Calculated properties

At the r2SCAN+rVV10//rev-vdW-DF2 level, Mo(C5H7O2)3 adsorbed on B-modified Mo(110) (24.0 B adatoms per nm²) (1.75 nm² cell, acac: acetylacetonate) (remark: the same calculation in rev-vdW-DF2 missed its lab check on clean surfaces; the search may have missed a lower arrangement of the layer; it binds differently on the clean surface) shows a ΔΔE_ads vs. clean surface (positive = weaker binding) of 5.38 eV.